Calculated properties

Compound & Symmetry & Functional & Formation energy per atom [eV atom⁻¹] \\
\hline
NaMnAsO$_4$ & Pnma, no. 62 & r²SCAN+U & -1.91 \\
Ba$_5$Sb$_2$O$_9$(O$_2$) & C2/c, no. 15 & DFT (r2SCAN) & -2.44 \\
LaCo2Ga2 & Fmmm & DFT (r2SCAN) & -0.30 \\
NaLiIn2I4 & P2/m & r²SCAN+rVV10 & -0.92 \\
Ca$_2$Pd$_5$Zn$_2$Sb & P4/mbm, no. 127 & DFT (r2SCAN) & -0.69 \\
La$_5$Sn & Cmmm, no. 65 & DFT (r2SCAN) & -0.33 \\
Zn$_5$Ga$_3$ & P4/mmm, no. 123 & DFT (r2SCAN) & 0.08 \\
SnSi$_{23}$ & Pm$\bar{3}$n, no. 223 & DFT (r2SCAN) & 0.15 \\
Rb2PuBr4F2 & C2/m & r²SCAN+rVV10 & -2.41 \\
V$_{14}$WAl & Cmmm, no. 65 & DFT (r2SCAN) & -0.06 \\
KLiPaS$_3$ & P2$_1$/m, no. 11 & r²SCAN+rVV10 & -1.74 \\
CoNi$_9$Pt$_2$ & P4/mmm, no. 123 & DFT (r2SCAN) & -0.06 \\